Formula, Symmetry, System, Theory, Result
ScVIr6, P4/mmm, +0.75% shear strain between [100] and [001], PET-OMat-S (machine-learned potential), energy relative to the unstrained cell 0.553 meV/atom; shear stress 1.593 GPa
Sc3Sn3Si2, P-62m, +1.8% shear strain between [1-100] and [11-20], PET-OMat-S (machine-learned potential), energy relative to the unstrained cell 0.574 meV/atom; shear stress 0.459 GPa
ordered Ag2ZnSn0.5Si0.5O4, P1, -1.6% biaxial strain in the (100) plane, DFT (PBEsol), "energy relative to the unstrained cell 2.900 meV/atom; mean in-plane stress, positive in tension -1.957 GPa"
Ti3Al, P63/mmc, "+2.4% biaxial strain in the (10-10) plane, other dimensions held", r2SCAN+D3(BJ)-ATM, "energy relative to the unstrained cell 16.58 meV/atom; mean in-plane stress, positive in tension 6.463 GPa"
silicon(IV) selenide, P21/c, "-3% uniaxial strain along [010], other dimensions held", DFT (r2SCAN), "energy relative to the unstrained cell 2.878 meV/atom; uniaxial stress, positive in tension -1.142 GPa"
27H-carborundum, -, "+1% uniaxial strain along [11-20], other dimensions held", EDIP (force field), "energy relative to the unstrained cell 1.390 meV/atom; uniaxial stress, positive in tension 4.269 GPa"
disilver trioxide, Fdd2, -2% biaxial strain in the (100) plane, DFT (r2SCAN), "energy relative to the unstrained cell 6.023 meV/atom; mean in-plane stress, positive in tension -3.706 GPa"
In4BNP4, R3m, -2.4% uniaxial strain along [0001], DFT (r2SCAN), "energy relative to the unstrained cell 6.239 meV/atom; uniaxial stress, positive in tension -3.914 GPa"
Pb6CdSTe6, R3m, +1% biaxial strain in the (0001) plane, DFT (PBEsol), "energy relative to the unstrained cell 1.179 meV/atom; mean in-plane stress, positive in tension 0.623 GPa"
BiNi2GaO6, R3, "-3.6% biaxial strain in the (11-20) plane, other dimensions held", MACE-MPA-0 (machine-learned potential), "energy relative to the unstrained cell 39.06 meV/atom; mean in-plane stress, positive in tension -16.79 GPa"
CdTl4P4Se, R3m, "+3.6% uniaxial strain along [1-100], other dimensions held", SevenNet-0+D3(BJ) (machine-learned potential), "energy relative to the unstrained cell 7.464 meV/atom; uniaxial stress, positive in tension 2.338 GPa"
cubic niobium stannide, -, -1% biaxial strain in the (110) plane, DFT (r2SCAN), "energy relative to the unstrained cell 0.369 meV/atom; mean in-plane stress, positive in tension -1.444 GPa"